C vacancy with 3 N in place of 3 Si beside it near the interface of SiO2 on the polar faces of 4H-SiC, 3.8 Å inside 4H-SiC from interface 1, SiO2/4H-SiC on the (0001) Si face | hybrid DFT (HSE06) (remark: one site in one model; a broken-symmetry spin state) | spin-only total magnetic moment of the supercell, charge state +2: 1 μ_B | largest Hirshfeld atomic magnetic moment, on C, in charge state +2: 0.47 μ_B
an O vacancy with added SH near the interface of amorphous Al2O3 on amorphous InGaZnO4, 0.6 Å into the amorphous Al2O3 from interface 1 | hybrid DFT (HSE06) (remark: one site in one model; the passivant doesn't stay bonded at the defect) | spin-only total magnetic moment of the supercell, charge state +4: 1 μ_B | largest Hirshfeld atomic magnetic moment, on S, in charge state +4: 0.50 μ_B
near-interface oxygen vacancy in a-Al2O3/a-InGa3Zn2O8, distance to interface 1 = 4.2 Å, in a-Al2O3, Al coordination number 4 | hybrid DFT (HSE06) (remark: one site in one model) | spin-only total magnetic moment of the supercell, charge state 0: 0.00 μ_B | d(Al–Al), shortest across the vacancy in the 0 charge state: 2.85 Å
atomic chlorine (one atom) on free-standing pristine ML 1H-WS2, at the landing position | HSE06-D3(BJ) on r²SCAN+rVV10 geometries | total spin magnetic moment: 1 μ_B | calculated band gap at Γ for a periodic sheet of 81 atoms: 1.32 eV
V_Mo–V_S divacancy in free-standing monolayer 2H-MoS2 | hybrid DFT (HSE06) (remark: the spin is unsure; such sites, shapes and spins missed their lab check) | net spin magnetic moment (q = -2): 0.0 μ_B
Zn-site Mg with added H close to the a-Al2O3/a-InGaZn4O7 interface, at a depth of 2.4 Å in amorphous InGaZn4O7 from interface 1 | hybrid DFT (HSE06) (remark: one site in one model) | spin-only total magnetic moment of the supercell, charge state +1: 0.00 μ_B
one He atom on free-standing monolayer 1H-WSe2 with two Se vacancies, one in each face and as close as they can be, physisorbed | r²SCAN+rVV10 | total spin magnetic moment: 0.00 μ_B
single Pt adatom on a suspended As monolayer with the buckled hexagonal structure | hybrid DFT (HSE06) (remark: the same atoms are lower as another defect; such sites, shapes and spins missed their lab check) | net spin magnetic moment (q = -2): 0.0 μ_B | d_min(Pt–As) in charge state -2: 2.50 Å | Pt Bader charge, charge state -2: -0.42 e
Ga-site Mg with added H close to the a-HfO2/a-InGa3Zn2O8 interface, at a depth of 2.9 Å in amorphous InGa3Zn2O8 from interface 1 | hybrid DFT (HSE06) (remark: one site in one model) | spin-only total magnetic moment of the supercell, charge state +2: 0.00 μ_B
germanium vacancy close to the interface between SiO2 and Si0.75Ge0.25(001) strained to the Si lattice constant, 6.3 angstroms inside the Si0.75Ge0.25 from interface 1, at a site with 1 Ge and 3 Si bonds | hybrid DFT (HSE06) (remark: one site in one model) | spin-only total magnetic moment of the supercell, charge state +1: 1 μ_B | closest Si···Ge approach across the vacancy at charge state +1: 3.00 Å | largest Hirshfeld atomic magnetic moment, on Si, in charge state +1: 0.45 μ_B
intralayer C interstitial in free-standing monolayer 2H-MoTe2 | hybrid DFT (HSE06) (remark: such sites, shapes and spins missed their lab check) | net spin magnetic moment (q = 0): 0.0 μ_B | d_min(C–Mo) in charge state 0: 2.16 Å | C Bader charge, charge state 0: -0.90 e | d_min(C–Mo) in charge state -1: 2.03 Å | C Bader charge, charge state -1: -0.96 e | d_min(C–Mo) in charge state -2: 2.04 Å
interstitial H near the interface of fully strained Si0.75Ge0.25 on Si(001), 4.1 Å from interface 1 into the Si, q = +1: bonded to 2 Si, q = -1: bonded to 1 Si | hybrid DFT (HSE06) (remark: one site in one model) | spin-only total magnetic moment of the supercell, charge state 0: 1 μ_B | shortest bond length of the H atom, to Si, charge state 0: 1.627 Å | IAO charge on the hydrogen atom (q = 0): -0.11 e | largest Hirshfeld atomic magnetic moment, on Si, in charge state 0: 0.17 μ_B
V_O near the interfaces of a HfO2/SiO2 bilayer on Si(110), amorphous HfO2 side of the first SiO2/HfO2 boundary, interface 2, depth 2.9 Å, site coordinated to 4 Hf | hybrid DFT (HSE06) (remark: one site in one model; the defect moves or rebonds away from this site) | spin-only total magnetic moment of the supercell, charge state +2: 0.00 μ_B | d(Hf–Hf), shortest across the vacancy in the +2 charge state: 3.25 Å
Ge dangling bond back-bonded to three Ge atoms near the GeO2/Ge(111) interface, at a depth of 1.0 Å in the Ge from interface 1 | hybrid DFT (HSE06) (remark: one site in one model) | spin-only total magnetic moment of the supercell, charge state -1: 0.00 μ_B | distance from the Ge atom to its nearest bonded neighbour, Ge, charge state -1: 2.482 Å | IAO charge on the germanium atom (q = -1): -0.07 e
H_i close to the Si(001)–Al2O3 boundary, 7.9 Å into the Si from interface 2, the lower (001) face of Si against Al2O3, bonded to 2 Si at charge +1, bonded to 1 Si at charge -1 | hybrid DFT (HSE06) (remark: one site in one model) | spin-only total magnetic moment of the supercell, charge state 0: 1 μ_B | shortest bond length of the H atom, to Si, charge state 0: 1.626 Å | IAO charge on the hydrogen atom (q = 0): -0.11 e | largest Hirshfeld atomic magnetic moment, on Si, in charge state 0: 0.19 μ_B
V_O near the orthorhombic Hf0.5Zr0.5O2(100)/amorphous SiO2 interface, 4.5 Å into orthorhombic Hf0.5Zr0.5O2 from interface 1, site bonded to 2 Hf + 1 Zr | hybrid DFT (HSE06) (remark: one site in one model) | spin-only total magnetic moment of the supercell, charge state +2: 0.00 μ_B | closest Zr···Hf approach across the vacancy at charge state +2: 3.85 Å
a Si dangling bond (backed by three N) near the interface of Si3N4 on the polar faces of Al0.25Ga0.75N, 1.0 Å into the amorphous Si3N4 from interface 2, the N face, (000-1), of Al0.25Ga0.75N against Si3N4 | hybrid DFT (HSE06) (remark: one site in one model) | spin-only total magnetic moment of the supercell, charge state -1: 0.00 μ_B | shortest bond length of the Si atom, to N, charge state -1: 1.864 Å | IAO charge on the silicon atom (q = -1): 0.65 e
O vacancy near the Al2O3/4H-SiC(0001) interface, 0.5 Å into the amorphous Al2O3 from interface 2, the C face, (000-1), of 4H-SiC against Al2O3, at a site bonded to 1 Al + 1 C | hybrid DFT (HSE06) (remark: one site in one model) | spin-only total magnetic moment of the supercell, charge state 0: 0.00 μ_B | closest C···Al approach across the vacancy at charge state 0: 2.09 Å
interstitial H near the interface of Si3N4 on Si(001), 1.3 Å into the amorphous Si3N4 from interface 2, bonded to 1 N at charge +1, bonded to 1 Si at charge -1 | hybrid DFT (HSE06) (remark: one site in one model) | spin-only total magnetic moment of the supercell, charge state +1: 0.00 μ_B | shortest bond length of the H atom, to N, charge state +1: 1.012 Å | IAO charge on the hydrogen atom (q = +1): 0.32 e
N dangling bond (backed by two Si) with added H near the interface of nitrided SiO2 on Si(001), at a depth of 2.0 Å in amorphous SiO2 from interface 2 | hybrid DFT (HSE06) (remark: one site in one model) | spin-only total magnetic moment of the supercell, charge state 0: 0.00 μ_B
Ga on As's site near the interface of pseudomorphic Al0.25Ga0.75As on GaAs(001), 4.9 angstroms inside the Al0.25Ga0.75As from interface 1, at a site with 1 Al and 3 Ga bonds | hybrid DFT (HSE06) (remark: one site in one model) | spin-only total magnetic moment of the supercell, charge state -2: 0.00 μ_B | distance from the Ga atom to its nearest bonded neighbour, Ga, charge state -2: 2.369 Å | IAO charge on the gallium atom (q = -2): -0.47 e
near-interface Si dangling bond (Ge, O and Si back bonds) with extra S in HfO2/SiO2/Si0.75Ge0.25(001) (Si0.75Ge0.25 strained to Si), 0.6 Å into the Si0.75Ge0.25 from interface 1, its upper (001) face against SiO2 | hybrid DFT (HSE06) (remark: one site in one model) | spin-only total magnetic moment of the supercell, charge state -1: 0.00 μ_B | shortest bond length of the S atom, to Si, charge state -1: 2.04 Å | IAO charge on the sulfur atom (q = -1): -0.67 e
N on Se's site beside N on Se's site in the same plane in free-standing monolayer 2H-WSe2 | hybrid DFT (HSE06) (remark: such sites, shapes and spins missed their lab check) | net spin magnetic moment (q = 0): 0.0 μ_B | net spin magnetic moment (q = -1): 1 μ_B | net spin magnetic moment (q = -2): 0.0 μ_B
single Cu impurity in hydrogenated a-SiC with 42% H, in the +1 charge state, mean over the most stable site of each cell | DFT (r2SCAN) (remark: the glass is a bond-switching model) | total magnetic moment: 0 μ_B
one Ne atom on free-standing monolayer h-BN with a triangular nine-atom hole (six B and three N) whose 9 rim atoms each carry one H, physisorbed | r²SCAN+rVV10 | total spin magnetic moment: 0.00 μ_B
trivalent Si center back-bonded to two N atoms and one O atom near the Si(001)/Si2N2O interface, at a depth of 3.5 Å in amorphous Si2N2O from interface 1 | hybrid DFT (HSE06) (remark: one site in one model) | spin-only total magnetic moment of the supercell, charge state 0: 1 μ_B | shortest bond length of the Si atom, to O, charge state 0: 1.637 Å | IAO charge on the silicon atom (q = 0): 1.19 e | largest Hirshfeld atomic magnetic moment, on Si, in charge state 0: 0.64 μ_B
Ir on Pt's site beside a vacancy of S in free-standing monolayer 1T-PtS2 | hybrid DFT (HSE06) (remark: such sites, shapes and spins missed their lab check) | net spin magnetic moment (q = -1): 0.0 μ_B | d_min(Ir–S) in charge state -1: 2.29 Å | Ir Bader charge, charge state -1: 0.52 e | net spin magnetic moment (q = -2): 1 μ_B | d_min(Ir–S) in charge state -2: 2.27 Å | Ir Bader charge, charge state -2: 0.53 e
V_GaH_2 near the interface of amorphous SiO2 on amorphous InGaZnO4, at a depth of 2.6 Å in amorphous InGaZnO4 from interface 1 | hybrid DFT (HSE06) (remark: one site in one model) | spin-only total magnetic moment of the supercell, charge state 0: 1 μ_B | largest Hirshfeld atomic magnetic moment, on O, in charge state 0: 0.84 μ_B
V_O–H complex near the a-HfO2/a-InGaZnO4 interface, at a depth of 1.0 Å in amorphous InGaZnO4 from interface 1 | hybrid DFT (HSE06) (remark: one site in one model; the passivant doesn't stay bonded at the defect; its depth differs with its charge) | spin-only total magnetic moment of the supercell, charge state +1: 0.00 μ_B | shortest bond length of the H atom, to O, charge state +1: 0.983 Å | IAO charge on the hydrogen atom (q = +1): 0.39 e
an N vacancy near the interface of Al2O3 on Al0.25Ga0.75N(0001), 6.1 Å into the Al0.25Ga0.75N from interface 2, the N face, (000-1), of Al0.25Ga0.75N against Al2O3, at a site bonded to 1 Al + 3 Ga | hybrid DFT (HSE06) (remark: one site in one model) | spin-only total magnetic moment of the supercell, charge state +1: 0.00 μ_B | d(Ga–Ga), shortest across the vacancy in the +1 charge state: 3.13 Å
an adatom of Sb on free-standing monolayer h-BN | hybrid DFT (HSE06) (remark: such sites, shapes and spins missed their lab check) | net spin magnetic moment (q = +1): 2 μ_B | d_min(Sb–N) in charge state +1: 2.25 Å | Sb Bader charge, charge state +1: 0.70 e | net spin magnetic moment (q = 0): 3 μ_B | net spin magnetic moment (q = -1): 2 μ_B | d_min(Sb–B) in charge state -1: 3.67 Å
an adatom of Mo on free-standing monolayer 2H-MoSe2 | hybrid DFT (HSE06) (remark: the same atoms are lower as another defect; such sites, shapes and spins missed their lab check) | net spin magnetic moment (q = +1): 5 μ_B | net spin magnetic moment (q = 0): 6 μ_B | net spin magnetic moment (q = -1): 1 μ_B | net spin magnetic moment (q = -2): 0.0 μ_B